Simulation summary

(001) Ta<sub>6</sub>W<sub>5</sub>Ru surface (Immm, #71), 13.6 Å film; r2SCAN; γ<sub>surf</sub>: 3.25 J/m2
CaMgLa2 (P4mm), (110) surface, 5.2 Å film; PBEsol; γ<sub>surf</sub>: 0.71 J/m2
(001) AgGaOS surface (P2<sub>1</sub>/c, #14), 5.8 Å film; r2SCAN (remark: doubtful: it includes the strain energy of another functional's geometry); γ<sub>surf</sub>: 0.53 J/m2
Cd2Hg2ZnSe5 (I-4m2), (100) surface, 8.5 Å film; PET-MAD-S 1.6 (machine-learned potential); γ<sub>surf</sub>: 0.29 J/m2
Na2HgF4 (C2/m), (010) surface, 5.1 Å film; BEEF-vdW (remark: doubtful: it includes the strain energy of another functional's geometry); γ<sub>surf</sub>: 0.48 J/m2
(100) Sc<sub>3</sub>Pd<sub>2</sub> surface (P4/mbm, #127), 10.9 Å film; MS1 (remark: doubtful: it includes the strain energy of another functional's geometry); γ<sub>surf</sub>: 1.52 J/m2
(11-20) Hf<sub>2</sub>GaN surface (R3m, #160), 7.9 Å film; HSE06 (remark: doubtful: it includes the strain energy of another functional's geometry); γ<sub>surf</sub>: 2.08 J/m2
(100) BaBi<sub>5</sub> surface (Immm, #71), 7.6 Å film; WC (remark: doubtful: it includes the strain energy of another functional's geometry); γ<sub>surf</sub>: 0.49 J/m2
(11-20) MgPbSnSe<sub>3</sub> surface (P3m1, #156), 4.1 Å film; LDA (remark: doubtful: it includes the strain energy of another functional's geometry); γ<sub>surf</sub>: 0.38 J/m2
Co2Pt2Cu (Imm2), (110) surface, 8.5 Å film; PBEsol; γ<sub>surf</sub>: 1.90 J/m2
(11-20) Y<sub>3</sub>C<sub>2</sub> surface (P-3m1, #164), 5.4 Å film; PBEsol; γ<sub>surf</sub>: 1.67 J/m2
(100) Sr<sub>3</sub>BiS<sub>4</sub> surface (I4/mmm, #139), 15.0 Å film; MACE-MPA-0 (machine-learned potential); γ<sub>surf</sub>: 0.26 J/m2
(001) PtSTe surface (P2<sub>1</sub>/m, #11), 13.4 Å film; TM (remark: doubtful: it includes the strain energy of another functional's geometry); γ<sub>surf</sub>: 1.05 J/m2
(001) PtNiZn<sub>3</sub> surface (C2/c, #15), 8.6 Å film; SG4 (remark: doubtful: it includes the strain energy of another functional's geometry); γ<sub>surf</sub>: 1.48 J/m2
(101) Sc<sub>4</sub>NbCo<sub>5</sub> surface (P4/mmm, #123), 12.1 Å film; HSE06 (remark: doubtful: it includes the strain energy of another functional's geometry); γ<sub>surf</sub>: 2.12 J/m2
Ag2In3 (P4/mbm), (100) surface, 11.2 Å film; PBEsol; γ<sub>surf</sub>: 0.63 J/m2
michenerite (PdBiTe), (001) surface, 6.6 Å film; vdW-DF3-opt1 (remark: doubtful: it includes the strain energy of another functional's geometry); γ<sub>surf</sub>: 0.63 J/m2
(11-20) Mg<sub>3</sub>Hf<sub>2</sub> surface (R-3m, #166), 7.9 Å film; r2SCAN; γ<sub>surf</sub>: 1.37 J/m2
(100) ordered NaIn<sub>0.5</sub>Ga<sub>0.5</sub>Se<sub>2</sub> surface (I-4, #82), 13.4 Å film; r2SCAN; γ<sub>surf</sub>: 0.45 J/m2
(0001) Rh<sub>3</sub>Al<sub>4</sub> surface (R-3m, #166), 6.7 Å film; SCAN+rVV10 (remark: doubtful: it includes the strain energy of another functional's geometry); γ<sub>surf</sub>: 1.87 J/m2
(100) BaAg<sub>2</sub>Bi<sub>2</sub> surface (P4/nmm, #129), 4.9 Å film; PBEsol; γ<sub>surf</sub>: 0.57 J/m2
(100) Rb<sub>2</sub>NaHgF<sub>6</sub> surface (I4/m, #87), 6.1 Å film; r2SCAN+SOC (remark: doubtful: it includes the strain energy of another functional's geometry); γ<sub>surf</sub>: 0.37 J/m2
Ta2MoCrN4 (P-6m2), (11-20) surface, 7.1 Å film; r2SCAN; γ<sub>surf</sub>: 2.56 J/m2
(100) Au<sub>3</sub>Ag<sub>8</sub> surface (C2/m, #12), 13.1 Å film; PBEsol; γ<sub>surf</sub>: 1.23 J/m2